DFT results

Task: estimate the DFT-r2SCAN result for a silicon vacancy defect (Vac$_{Si}$) in zirconium disilicide (ZrSi$_{2}$) (Cmcm, No. 63) (remark: not checked against measurements).
Answer: migration volume ΔV$_{m}$ (∥ a) 3.5 Å3, Vineyard prefactor for migration along a 34 THz and absolute value of the saddle-point imaginary phonon frequency for diffusion along a 4.3 THz

Q: What does PBEsol + transition-state theory with r2SCAN vibrations give for Al on Ti's site paired with one Ti vacancy in Al2Ti (Cmmm) (with the a axis shorter than b) (remark: the same calculation in r2SCAN missed its lab check on diffusion in compounds; may not be converged with the cell's size)?
A: The log10 D$_{d}$ ∥ b (defect diffusivity in cm²/s, T = 300 °C) is -23.1.

Task: estimate the r2SCAN-D4//ωB97X-D3(BJ) result for gaseous Ge(SiH3)2 (name: bis(silyl)germanium) (remark: not checked against measurements).
Answer: first adiabatic ionization energy 7.71 eV, VEA 1.92 eV, AEA 2.18 eV and vertical detachment energy of the anion 2.31 eV

Q: What does PBEsol on r2SCAN+rVV10 geometries give for a free-standing HfO$_{2}$ slab (parent phase: polar orthorhombic Pca21, orientation: (111), cation layers: 5) (top and bottom surfaces each with 1 adsorbed H$_{2}$O per 45 Å² cell, polar direction c) (remark: not checked against measurements; includes the effect of the field from its faces' net charge)?
A: The surface excess energy per unit area relative to the parent crystal and gaseous H$_{2}$O at 0 K, averaged over both sides is 0.844 J/m2 and the E$_{rel}$ w.r.t. monoclinic P21/c bulk and H$_{2}$O(g) at 0 K is 296.7 meV per cation.

Q: What does DFT (LDA) give for P42/nmc-phase ZrO$_{2}$ whose cation sites are 3.12% Nb and whose anion sites are 1.56% N (zero external stress, random alloy modelled by one Zr$_{31}$NbO$_{63}$N SQS) (remark: the same calculation in r2SCAN+rVV10 missed its lab check)?
A: The one third of the trace of the static dielectric tensor at fixed strain is 40.3, the smallest principal component of the clamped static dielectric tensor is 20.7, the intermediate principal static κ at fixed strain is 49.9 and the largest principal static relative permittivity ε^S is 50.3.

Task: estimate the harmonic transition-state theory on optB88-vdW//rev-vdW-DF2 result for the reaction Ru(EtCp)(dmpd)* → Ru(EtCp)* + dmpd* on Ru(0001) precovered with 0.6 dmpd per nm² (1.59 nm² cell, dmpd: 2,4-dimethylpentadienyl) (remark: the same calculation in rev-vdW-DF2 missed its lab check on clean surfaces' barriers; the path may rise further; any barrier to entering the layer is left out; only an estimate, as no saddle converged; may be too fast, as any rise to the separated fragments isn't counted; further bonds break past the saddle).
Answer: log10 of the reactive sticking coefficient at 300 °C, neglecting site blocking by the layer -1.8

Q: What does HSE06 on r2SCAN geometries give for the extrinsic-type stacking fault on the (111) plane of gallium antimonide (GaSb) (F-43m, No. 216) (with a periodicity of 57 Å)?
A: The calculated energy gap E$_{g}$ of the pristine crystal (no fault) is 0.764 eV.

Task: estimate the ωB97X-D3(BJ) result for gaseous OsBr2⁺ (sextet, cation of: osmium dibromide).
Answer: net Hirshfeld charge on the Os atom 0.75 e, Hirshfeld partial charge on each bromine atom 0.12 e, spin population (Hirshfeld) of the osmium atom 3.99 and Hirshfeld spin population per Br atom 0.51

Task: estimate the r2SCAN+rVV10//rev-vdW-DF2 result for the dissociation of adsorbed HCl into adsorbed Cl and H on Rh(111) with 6.0 preadsorbed N atoms per nm² (periodic surface cell of 1.01 square nanometres) (remark: the same calculation in rev-vdW-DF2 missed its lab check on clean surfaces' barriers; the layer has a lower arrangement that the search missed; the layer rearranges into a lower form than its reference; the slab's lower magnetic state isn't used; the clean surface's value is doubtful).
Answer: transition-state destabilisation relative to the clean surface, both energies referenced to the gas (positive = less stable) -0.15 eV

Task: estimate the r2SCAN-D4/SMD//B3LYP-D4 with no outer waters result for the aqueous equilibrium [Sb(OH)3] + H3PO4 + H2O ⇌ [Sb(H2PO4)(OH)2(H2O)2] (ligand, in any protonation state: phosphate) (remark: not checked against measurements, and ωB97M-V/SMD's mean absolute error on binding constants is 8.1 log units).
Answer: log K$_{eq}$ at 25 °C 2.1

Q: What does rev-vdW-DF2 give for Ru adatom on free-standing monolayer 2H-MoSe$_{2}$ (remark: the same atoms are lower as another defect; not checked against measurements)?
A: The ΔH$_{f}$ for q = 0 with hcp Ru as the reservoir is 4.35 eV.

Q: What does DFT-HSE06 give for the vacancy-carbon pair (Vac$_{N}$–C$_{Si}$) in β-silicon nitride (charge 0, spin 1/2, on the N site with 3 Si at a mean 1.73 Å, about Cs symmetry, nucleus: Si with 4 N at 1.73 to 1.74 Å, 5.17 Å from the atom with the most spin, mean of 2 alike) (remark: the isotropic part lacks core polarization)?
A: The ²⁹Si HFC A$_{xx}$ (principal value of smallest magnitude) is -5.08 MHz, the ²⁹Si principal hyperfine coupling constant (intermediate in magnitude) is -5.17 MHz and the largest-magnitude principal value of the ²⁹Si hyperfine tensor is -6.22 MHz.

Task: estimate the DFT-HSE06 result for HfO$_{2}$:Nd (Pca2₁, 12.5% cation-site substitution, 3.12% of O sites vacant for charge balance) (zero external stress, random alloy modelled by one Hf$_{28}$Nd$_{4}$O$_{62}$ SQS) (remark: the polar phase is strongly distorted).
Answer: one third of the trace of the static dielectric tensor at fixed strain 24.2, ε$_{aa}$(0) at fixed strain, a being the long axis 20.2, strain-clamped static dielectric constant ε$_{bb}$ 25.4 and static relative permittivity ε$_{r}$ along the polar c-axis at constant strain 27.1

Task: estimate the r2SCAN+rVV10 result for HfO$_{2}$, tetragonal, S.G. P42/nmc, 6.25% of cation sites occupied by Si (zero external stress, random alloy modelled by one Hf$_{30}$Si$_{2}$O$_{64}$ SQS) (remark: the tetragonal cell is distorted, and is tetragonal only on average).
Answer: volume per cation site 32.87 Å3

Q: What does r2SCAN+rVV10//rev-vdW-DF2 give for the reaction Ta((CH3)3CN)(N(CH3)2)* → Ta(N(CH3)2)* + (CH3)3CN* on Si-terminated TaSi2(10-12) (remark: this method puts whole depositions too far uphill)?
A: The ΔE of reaction with adsorbates at infinite separation is 0.43 eV.

Task: estimate the rev-vdW-DF2 result for a 4-layer stack of H-MoTe2 in AbA CaC AcA CaC stacking (site order: bottom to top, uppercase = anion) (remark: not checked against measurements).
Answer: Δz between the facing atomic planes of layers 1 and 2 (bottom layer = 1) 3.445 angstrom, Δz between the facing atomic planes of layers 2 and 3 (bottom layer = 1) 3.409 angstrom and Δz between the facing atomic planes of layers 3 and 4 (bottom layer = 1) 3.405 angstrom

Task: estimate the DFT-r2SCAN result for an O atom (bonded to 1 In, 1 Ga and 1 Zn; 3.75 Å from the defect) at interstitial H (charge -1; as H on metal; nearest metals Ga at 1.7 Å, Zn at 1.7 Å, Ga at 3.0 Å, In at 3.3 Å and Ga at 3.4 Å) in a-InGaZnO$_{4}$ (remark: such values missed their lab check; a learned potential made the glass; the structure isn't a minimum in HSE06; usually not the lowest form at this charge).
Answer: nuclear quadrupole coupling constant C_Q of ¹⁷O 4.78 MHz and η (EFG) 0.60

Task: estimate the DFT-HSE06 result for monoclinic ZrO$_{2}$ (P21/c) alloyed with Lu and Nb at 12.5% and 12.5% of the metal sites, respectively (zero external stress, random alloy modelled by one Zr$_{24}$Lu$_{4}$Nb$_{4}$O$_{64}$ SQS) (remark: not checked against measurements).
Answer: shortest cell edge in the pseudocubic setting 5.150 angstrom, intermediate edge length of the pseudocubic cell 5.196 angstrom and longest pseudocubic axis 5.333 angstrom

Task: estimate the a mean-field microkinetic model on rev-vdW-DF2 (worse than guessing on published processes) result for PtSi growth on Si-terminated PtSi(011) (unit cell with b < a < c) by thermal ALD with Pt(CH$_{2}$CHCH$_{2}$)$_{2}$ dosed first and SiH$_{2}$I$_{2}$ second (doses: 10 Pa for 2 s then 100 Pa for 10 s, with 5 s purges) (remark: this model missed its lab check; growth from the precursor alone may be false; the model has no sink for the precursor's carbon, so any that stays limits growth; some by-products' volatility is assumed; self-limited growth, with solid C favoured).
Answer: net Pt growth per cycle at 400 °C 0.39 atoms/nm² and net Si growth per cycle at 400 °C 0.39 atoms/nm²

Task: estimate the harmonic transition-state theory on optB88-vdW//rev-vdW-DF2 result for the conversion of adsorbed CH$_{3}$C(O)CC(CH$_{3}$)O and adsorbed oxygen into adsorbed CH$_{3}$C(O)CC(CH$_{2}$)O and adsorbed OH on Mo(110) (remark: the same calculation in rev-vdW-DF2 missed its lab check on barriers).
Answer: common logarithm of the rate constant of the forward reaction in s⁻¹ per site, at 200 °C and unit coverages -2.4, common logarithm of the rate constant of the forward reaction in s⁻¹ per site, at 300 °C and unit coverages 0.1, common logarithm of the rate constant of the forward reaction in s⁻¹ per site, at 400 °C and unit coverages 1.8 and log₁₀(k_−1/s⁻¹), reverse step, per site with θ = 1 for each reacting adsorbate, T = 300 °C 8.9

Q: What does r2SCAN+rVV10 give for w-AlN:In with In at 33.3% of cation sites ((0001) film, in-plane biaxial strain 0%, a single quasi-random Al$_{32}$In$_{16}$N$_{48}$ configuration) (remark: not checked against measurements)?
A: The static relative permittivity ε$_{r}$ normal to c at constant strain is 9.09 and the ε$_{∥}$(0) for E ∥ c at fixed strain is 10.43.

Q: What does ωB97M(2)//PBE0-D3(BJ) give for the gas-phase reaction CH3C(CH2)OH → CH3CCH + H2O (remark: the same calculation in ωB97M-V missed its lab check on main-group barriers)?
A: The activation enthalpy at 298 K (one step) is 330.8 kJ mol⁻¹.

Q: What does HSE06 ΔSCF on r2SCAN+rVV10 geometries give for an O atom (bonded to 2 H, and to Si of the surface; donating an H bond to O) of intact adsorbed H2O on dried amorphous SiO$_{2}$ substrate with exposed, strained silicon sites and 1.4 × 10¹⁴ free OH groups per cm² (adsorbate coverage of 0.69 per nm²) (remark: not checked against measurements; one small patch, and a learned potential made the glass; the surface is metastable, as it has a lower form; at best metastable, as a reacted form is lower)?
A: The ΔE$_{B}$(O 1s) relative to O bound to 2 H in H$_{2}$O(g) is 1.78 eV.

Task: estimate the scalar-relativistic PBE0 result for a pair of neutral Se and Re atoms in vacuum (lowest-energy state found, zero impact parameter, as a function of c.m. collision energy) (remark: not checked against measurements; lacks spin-orbit coupling, which matters here).
Answer: distance of closest approach at 1 eV 1.800 angstrom, distance of closest approach at 3 eV 1.733 angstrom, distance of closest approach at 10 eV 1.593 angstrom, distance of closest approach at 30 eV 1.403 angstrom, distance of closest approach at 100 eV 1.151 angstrom and distance of closest approach at 300 eV 0.912 angstrom

Task: estimate the harmonic transition-state theory on rev-vdW-DF2 result for the reaction AlCpI2* → AlCpI* + I* on Al/Ir-terminated IrAl(110) (remark: this method missed its lab check on barriers; no saddle was found on the path).
Answer: log10 of the forward rate constant in s⁻¹ at 200 °C 10.6, log10 of the forward rate constant in s⁻¹ at 300 °C 11.2, log10 of the forward rate constant in s⁻¹ at 400 °C 11.6, log₁₀(k_−1/s⁻¹), reverse step, per site with θ = 1 for each reacting adsorbate, T = 300 °C 7.3 and log10 of the reactive uptake coefficient per gas-surface collision at T = 300 °C 0.0

Q: What does DD-RSH-CAM + a hydrogenic model with r2SCAN's band mass give for the sodium interstitial (Na$_{i}$) in 1T-hafnium disulphide (P-3m1, No. 164) (remark: a lower state may be missing; this method missed its lab check)?
A: The (+1/0) charge transition level above the VBM is 2.02 eV and the (+1/0) charge transition level below the CBM is 0.02 eV.

Q: What does scalar-relativistic CCSD(T) give for an isolated pair of neutral K atoms (lowest electronic state found, head-on collision, by centre-of-mass energy) (remark: not checked against measurements)?
A: The distance of closest approach at 1 eV is 2.414 angstrom, the distance of closest approach at 3 eV is 2.082 angstrom, the distance of closest approach at 10 eV is 1.716 angstrom, the distance of closest approach at 30 eV is 1.374 angstrom, the distance of closest approach at 100 eV is 0.994 angstrom and the distance of closest approach at 300 eV is 0.729 angstrom.

Task: estimate the HSE06 on r2SCAN geometries result for an O atom (bonded to 1 In, 1 Ga and 2 Zn; 2.80 Å from the defect) at an O vacancy holding two H (charge +2; as one H on metal and a hydroxyl; the missing O was bonded to 2 In, 1 Ga and 1 Zn; nearest metals Zn at 1.9 Å, In at 2.2 Å, Ga at 2.4 Å, In at 2.6 Å and Zn at 3.2 Å) in a-In–Ga–Zn–O with cation ratio In:Ga:Zn = 2:1:2 (remark: such values missed their lab check; a learned potential made the glass).
Answer: nuclear quadrupole coupling constant C_Q of ¹⁷O -1.90 MHz

Q: What does HSE06 ΔSCF on r2SCAN+rVV10 geometries give for a Si atom (in Cl3Si; bonded to 3 Cl, and to O of the surface) of the adsorbed product of the step O-H* + SiCl4 → O-SiCl3* + HCl on (0001)-oriented α-Al$_{2}$O$_{3}$ with its surface hydroxylated to 15.3 bridging OH per nm² (adsorbate coverage of 0.73 per nm²) (remark: not checked against measurements; the product may have lower forms)?
A: The ΔE$_{B}$(Si 2p3/2) relative to Si bound to 4 Cl in SiCl$_{4}$(g) is -2.45 eV.

Task: estimate the r2SCAN+rVV10 result for the reaction PH3(g) → PH2* + H* (dissociative adsorption) at the two atoms of one dimer (bare Si and bare Si) on clean Si(001)-2×1, with one Sb atom in the nearest like top site that isn't bonded to the site (2.36 nm² cell).
Answer: R(P-Si) in the transition-state geometry, new bond 2.28 angstrom, R(H-Si) in the transition-state geometry, new bond 2.08 angstrom, d(P–H) at the TS (bond cleaved) 1.56 angstrom and lower-bound estimate of the transition structure's imaginary frequency 896 1/cm

Task: estimate the r2SCAN-D4//ωB97X-D3(BJ) result for the gas-phase dissociative electron attachment e⁻ + TiCl3I → TiCl3 + I⁻ (remark: not checked against measurements).
Answer: thermochemical threshold E$_{th}$(0 K) -0.31 eV

Q: What does rev-vdW-DF2 give for the reaction Al(N(CH3)2)2(EtCp)* → Al(N(CH3)2)(EtCp)* + N(CH3)2* on Al/Co-terminated CoAl(110) (remark: this method missed its lab check)?
A: The activation barrier relative to the adsorbed reactant is 0.94 eV and the transition-state level on the energy profile, with the gas-phase reactant as zero is -2.46 eV.